Crystal & Symmetry & System & Theory & Remark & Average DOS within approximately ±0.2 eV of the Fermi level [states/eV per atom] & Largest local magnetic moment (spin contribution) [Bohr magnetons] \\
\hline
MnAu3 & P63/mmc & (0001) surface, 11.7 Å film & rev-vdW-DF2 & not the ground state & 0.472 & 4.076 \\